r²SCAN on HSE06 geometries gives Mg at the Hf position adjacent to Si at the Hf position in HfO2 in Pca21 (charge -3, spin 1/2, about C1 symmetry, nucleus: Mg with 6 O at 2.11 to 2.27 Å, part of the defect, 3.19 Å from the atom with the most spin) (remark: the electron may be partly the host's own) a N↑ − N↓ in the atom's Voronoi cell of 0.003 electrons.
HSE06 hybrid DFT predicts that As at the Si position adjacent to vanadium at the Si position in 4H-SiC in P63mc (4H polytype, charge 0, spin 1, on the hexagonal site of Si and the quasi-cubic site of Si, about Cs symmetry, nucleus: Si with 4 C at 1.85 to 1.90 Å, 3.02 Å from the atom with the most spin, mean of 2 alike) has a N↑ − N↓ in the atom's Voronoi cell of 0.008 electrons, a Ns↑ − Ns↓ in the atom's PAW sphere of 0.004 electrons and a p-projected spin magnetization within the atom's PAW sphere of 0.004 electrons.